- Li₂ZnBr₄ (Pnma, No. 62), neutral missing Br atom, site 4c at 0.41 0.25 0.72, Br-rich: r²SCAN formation energy before relaxation 3.70 eV, total moment difference (final − initial) 1 μ_B
- Sr₂ScGaO₅ (Ima2, No. 46), neutral missing Sr atom, Sr-rich: r²SCAN formation energy before relaxation 10.12 eV, total moment difference (final − initial) 0.0 μ_B
- NiPdAs (P6̄2m, No. 189), neutral missing As atom, site 2c at 1/3 2/3 0, As-rich: r²SCAN formation energy before relaxation 1.28 eV, total moment difference (final − initial) 0.0 μ_B
- C₂H₆ClCuN₇ (P2₁/c, No. 14), neutral missing Cl atom, Cl-rich: r2SCAN+rVV10 formation energy before relaxation 2.96 eV, total moment difference (final − initial) 1 μ_B
- NbP (I4₁md, No. 109), neutral missing P atom, P-rich: r²SCAN formation energy before relaxation 4.49 eV, total moment difference (final − initial) 0.0 μ_B
- Nb₂SnC MAX phase (P6₃/mmc, No. 194), neutral missing C atom, C-rich: r²SCAN formation energy before relaxation 2.19 eV, total moment difference (final − initial) 0.0 μ_B
- β-Bi₂Ti₄O₁₁, neutral missing O atom, site 4i at 0.21 0 0.05, O-rich: r²SCAN formation energy before relaxation 4.28 eV, total moment difference (final − initial) 0.0 μ_B
- Li₆Zr₆HCl₁₈ (P1, No. 1), neutral missing Cl atom, site 1a at 0.03 0.75 0.88, Cl-rich: r²SCAN formation energy before relaxation 4.28 eV, total moment difference (final − initial) -1 μ_B